First-principles data

With HISS, we obtain for Mg₄Sc₆HfZr (I4/mmm) ((001) biaxial strain, ε = -2%) (remark: doubtful) an energy relative to the unstrained cell of 3.344 meV/atom. Calculations on Cs₂K₂Mg₄Sb₃As (I4mm) with HSE06 hybrid DFT yield a bulk modulus of 18 GPa. Calculations on PbPtN (P42/mmc) with r2SCAN-L yield a density of states within about 0.2 eV of the Fermi level of 0.374 states/eV per atom. Calculations on TlHBr₂ (I4/mcm) (+4.5% shear deformation between [110] and [001]) with HSEsol yield a calculated smallest direct gap of 3.309 eV and a hole mass (harmonic mean over directions) of 0.599 m_e.